formula & case & theory & remark & defect transition level (+1/0) above E$_V$ of Si$_{0.25}$Ge$_{0.75}$ [eV] \\
\hline
interstitial H near the interface of SiO2 on relaxed Si0.25Ge0.75(001) & 1.0 Å past interface 2 into the amorphous SiO$_2$, for q = +1 bound to 1 Ge + 1 Si, for q = -1 bound to 1 Si & TASK & one site in one model; a metastable level in HSE06; the same calculation in HSE06 missed its lab check & 0.36 \\